Simulation summary

Crystal, System, Theory, Remark, Quadrupole coupling C_Q of ⁶⁷Zn [MHz], Field-gradient asymmetry η
low-density amorphous InGaZnO4 (5.53 g/cm³), "Zn atom (bonded to 4 O at 1.91 to 2.05 Å), defect-free, quenched sample 7", r2SCAN, such values missed their lab check; a learned potential made the glass, 21.9, 0.28